DFT results

crystal & symmetry & system & functional & remark & result \\
\hline
dissociation step *CH$_{3}$C(C)CHC(C)C → *CH$_{3}$C(C)CHCC + *C on the (0001) facet of Ru & - & - & RPBE//rev-vdW-DF2 & - & reaction barrier measured from the adsorbed reactant 0.97 eV \\
copper (Cu) & Fm$\bar{3}$m & cleavage on the (110) plane & r²SCAN & this method missed its lab check; leaves out plastic flow and lattice trapping & Griffith fracture toughness K_Ic (min. over crack front orientations) 0.75 MPa m^0.5; ideally brittle (Griffith) mode I toughness, maximised over crack front orientation 0.86 MPa m^0.5 \\
a-In-Zn-O (cation ratio In:Zn = 5:1) & - & In atom (bonded to 3 O and 1 H; to 5 O without the defect; 1.79 Å from the defect) at an O vacancy holding one H (charge +1; as H on metal; the missing O was bonded to 1 In and 2 Zn; nearest metals In at 1.8 Å, Zn at 2.1 Å, Zn at 2.7 Å, In at 3.6 Å and In at 3.6 Å) & r²SCAN & such values missed their lab check, which had only other elements; a learned potential made the glass & C_Q (e²qQ/h) of ¹¹⁵In 222 MHz; EFG tensor asymmetry 0.37 \\
free pair of neutral beryllium and osmium atoms & - & lowest-lying state found, unrestricted orbitals & scalar-relativistic MP2 & unlike r2SCAN's & net unpaired electron count at an internuclear distance of 1 Å 0.00 \\
Al5Mo & R-3c & stoichiometric crystal & RPBE + transition-state theory with r²SCAN vibrations & the same calculation in r2SCAN missed its lab check on diffusion in compounds; a lower path may exist & diffusion activation energy Q in the c direction at 300 °C for net transport of entire formula units (not tracer diffusion) 4.99 eV; log10 of the mass-transport (not tracer) diffusion coefficient of whole formula units in cm²/s at 100 °C along the c axis -64.8; log10 of the mass-transport (not tracer) diffusion coefficient of whole formula units in cm²/s at 300 °C along the c axis -41.2; log10 of the mass-transport (not tracer) diffusion coefficient of whole formula units in cm²/s at 400 °C along the c axis -34.7 \\
an O vacancy near the interface of amorphous HfO2 on amorphous InGaZnO4 & - & 0.7 Å into the amorphous InGaZnO4 from interface 1, at a site bonded to 1 Hf + 1 In + 1 Zn, Fermi level at the VBM of amorphous InGaZnO4, against O2 molecules & HISS & one site in one model; a nearby site is lower; a lower state of another sort isn't counted; a lower structure may be missing; not checked against measurements & E$_{form}$(q = +2) -1.82 eV \\
α-tin monoxide & P4/nmm & P interstitial, growth conditions chosen to minimise the dopant's formation energy, P chemical potential -1.46 eV referenced to the element & r²SCAN+rVV10 with HSE06 band edges + a hydrogenic model with r²SCAN's band mass & an unsure finite-size correction; a lower state may be missing; not checked against measurements & defect formation energy of the 0 charge state for E$_{F}$ at the valence band edge 3.83 eV \\
the gas-phase ligand exchange IrF6 + Al(C2H5)3 → Ir(C2H5)F5 + Al(C2H5)2F & - & - & ωB97X-D3(BJ) & - & transition-state entropy at 298 K and 1 bar (relative to the separated reactants, quartet path, step 1 of 2) -155.3 J/(mol K); zero-point contribution to the transition-state enthalpy (relative to the separated reactants, quartet path, step 1 of 2) -0.4 kJ/mol \\
wurtzite gallium nitride & P6$_{3}$mc & O replacing N next to a H interstitial, charge 0, Cs symmetry, local vibrational mode: the 2nd highest of 4 & RPBE at r²SCAN's lattice & - & vibrational frequency in the harmonic approximation 1250 cm^-1 \\
rocksalt MgO with 1 Mg replaced by Be in a supercell of 16 formula units & - & (001) film clamped to the lattice of NbN, space group Cm, pseudocubic axes a ≤ b & LDA & not checked against measurements & a-axis lattice constant 4.358 Å; lattice parameter b 4.358 Å; length of lattice vector c 4.031 Å; V/Z 19.14 Å^3; maximum absolute deviation of the lattice angles α, β, γ from 90° 0.2 ° \\
InGaZnO$_{4}$ quenched into the amorphous state at 270 K ps⁻¹ & - & O atom (bonded to 1 In and 2 Ga at 1.84 to 2.13 Å), melt-quench model no. 3, without defects & HSE06 on r²SCAN geometries & such values missed their lab check; a learned potential made the glass & ¹⁷O quadrupolar coupling constant C_Q 6.06 MHz \\
diamond cubic Si & Fd-3m & As on Si's site next to interstitial Cl, in its lowest form at each charge & r²SCAN & the pair may not be bound & P$_{min}$ (q = +2, E$_{F}$ at VBM), lowest principal value of the elastic dipole tensor P$_{ij}$ (P > 0 for expansion) 6.5 eV; median eigenvalue of P$_{ij}$ for q = +2 and E$_{F}$ = E$_{v}$ (positive = lattice expansion) 8.2 eV; largest principal value of the elastic dipole tensor in charge state +2 with the Fermi level at the VBM (positive for lattice expansion) 28.4 eV \\